Relaxed structures from a DFT study of a free-standing (011) film of 8 cation layers cut from monoclinic (P21/c) ZrO2; with 3 × (O replaced by 2 F) on each face per 38 Å² cell

They can include metastable forms, forms that only their symmetry keeps from distorting, and reference structures, such as a clean host or a free molecule. Many lattices were held, and may come from another functional. Learned potentials proposed many of the starting structures, and made any amorphous part.

A film (12 F, 26 O and 16 Zr atoms), relaxed in r2SCAN+rVV10:
54
Lattice="5.1297 0 0 0.84 7.3948 0 0 0 30.6" pbc="T T F"
F 2.118 4.827 6.979
F 1.123 0.671 7.218
F 3.059 2.455 8.148
F 4.329 7.338 8.685
Zr 2.17 4.231 8.76
Zr 1.675 0.95 8.988
O 0.728 2.804 8.973
F 1.525 6.314 9.008
O 3.917 4.691 9.684
F 2.765 2.231 10.528
Zr 5.002 6.382 10.47
O 0.136 0.929 10.601
Zr 4.752 3.007 10.727
O 1.101 4.602 10.807
O 3.222 7.116 10.95
O 3.629 3.875 12.321
O 5.731 6.511 12.446
Zr 1.381 0.62 12.498
O 0.72 2.662 12.54
Zr 1.813 4.651 12.836
O 3.151 1.207 13.351
O 2.881 6.253 13.575
Zr 4.269 2.81 14.086
O 5.358 4.756 14.357
Zr 4.694 6.803 14.383
O 0.296 0.923 14.461
O 2.48 3.636 14.641
O 2.751 0.146 15.961
O 4.931 2.86 16.116
Zr 1.362 4.362 16.232
O 5.849 6.422 16.268
Zr 0.954 1 16.487
O 3.159 4.935 17.076
O 2.075 2.573 17.232
Zr 4.285 6.522 17.76
O 4.53 1.131 18.034
Zr 3.814 3.163 18.156
O 5.426 4.635 18.201
O 2.489 7.374 18.274
O 2.76 3.915 19.684
Zr 0.55 0.732 19.8
O 5.02 6.634 19.762
O 5.091 2.74 20.079
Zr 0.97 4.774 20.231
F 2.559 1.404 20.268
O 2.158 6.45 20.886
O 4.538 4.864 21.584
Zr 3.61 2.93 21.703
F 4.661 0.829 21.752
Zr 3.841 6.78 21.885
F 1.834 3.88 22.027
F 2.437 1.324 22.625
F 4.456 2.926 23.38
F 3.392 6.218 23.621

A film (12 F, 26 O and 16 Zr atoms), relaxed in r2SCAN+rVV10:
54
Lattice="5.1297 0 0 0.84 7.3948 0 0 0 30.6" pbc="T T F"
F 1.985 4.514 6.975
F 1.497 1.11 7.134
F 3.599 0.335 8.598
F 4.24 5.216 8.665
F 0.605 3.007 8.768
Zr 2.206 4.666 8.828
Zr 1.733 1.15 9.006
O 1.678 6.602 9.134
O 2.987 2.863 9.496
Zr 5.079 6.654 10.327
O 0.21 1.202 10.582
Zr 4.584 3.105 10.732
O 0.851 4.639 10.702
F 3.39 5.305 10.82
O 2.684 0.494 10.925
O 3.364 3.423 12.281
O 5.814 6.64 12.328
Zr 1.417 0.722 12.492
O 0.674 2.732 12.594
Zr 1.807 4.694 12.755
O 2.983 6.249 13.359
O 3.067 1.213 13.614
Zr 4.276 2.786 14.101
O 5.364 4.779 14.243
Zr 4.703 6.813 14.381
O 0.301 0.906 14.487
O 2.552 3.819 14.62
O 2.701 0.007 15.974
O 4.953 2.868 16.13
Zr 1.388 4.362 16.191
O 5.835 6.386 16.246
Zr 0.965 0.946 16.528
O 3.165 4.888 17.101
O 2.12 2.532 17.178
Zr 4.256 6.481 17.777
O 4.509 1.088 18.049
Zr 3.861 3.137 18.111
O 5.475 4.626 18.169
O 2.445 7.292 18.295
O 2.834 3.974 19.673
O 4.965 6.539 19.806
Zr 0.468 0.729 19.883
O 5.094 2.805 20.006
F 2.458 1.477 20.122
Zr 1.067 4.748 20.146
O 2.152 6.433 20.921
O 4.508 0.936 21.648
Zr 3.551 2.786 21.633
F 4.536 4.819 21.589
F 1.734 3.791 21.936
Zr 3.896 6.91 21.851
F 2.183 1.282 22.5
F 4.114 3.084 23.395
F 3.96 6.293 23.625
